Computed values

[HSE06-D3(BJ)//r2SCAN+rVV10 with a ωB97M-V cluster correction] OH-terminated amorphous SiO2 (4.1 OH nm⁻²), reaction O-H* + SiH2(NHtBu)2 → O-SiH(NHtBu)2* + H2 (first ligand exchange), 1.45 nm² cell (remark: r2SCAN+rVV10 missed its lab check on barriers; one patch of a glass that a learned potential made): forward barrier from the adsorbed state = 1.86 eV, energy of the transition state with respect to the infinitely separated reactants = 0.49 eV, transition-state energy relative to the adsorbed products = 2.61 eV, effective activation barrier E_eff (maximum height of any state above any preceding state, desorption included) = 1.86 eV
[rev-vdW-DF2//r2SCAN+rVV10] Si(111), with one H on each top Si atom, etch step (*Si)3Si• + CH3F(g) → (*Si)3SiF + CH3(g) (the dangling bond taking F from CH3F), 1.15 nm² cell (remark: r2SCAN+rVV10 missed its lab check on barriers; semilocal DFT tends to lower or remove radicals' barriers): forward barrier from the adsorbed state = 0.59 eV, E_TS (relative to separated reactants) = 0.44 eV, transition-state energy relative to the adsorbed products = 1.34 eV, ΔE_overall (maximum of later-state minus earlier-state energy, incl. desorption) = 0.59 eV